compound  space group  case  functional  remark  midgap formation energy [eV]  thermodynamically stable charge state at EF = E_VBM + Eg/2 [e]  defect formation energy of the +1 charge state for EF at the valence band edge [eV]  defect formation energy of the 0 charge state for EF at the valence band edge [eV]  defect formation energy of the -1 charge state for EF at the valence band edge [eV]  defect formation energy of the -2 charge state for EF at the valence band edge [eV]
ordered In0.5Al0.5P  #115  ruthenium on the aluminum site, with the pure elements as reservoirs  hybrid DFT (HSE06)  a hybrid suits this metal reservoir poorly; not checked against measurements  2.30  0.00  1.54  2.30  3.64  5.75